formula & symmetry & method & result \\
\hline
Pt3Mn6W2Mo & C2/m, #12 & DFT (PBEsol) & average nearest-neighbor distance around Mo (CN = 12) 2.632 Å; average nearest-neighbor distance around W (CN = 12) 2.635 Å \\
Ta2MoCu6Al3 & Cmmm & DFT (r2SCAN) & average nearest-neighbor distance around Mo (CN = 12) 2.748 Å \\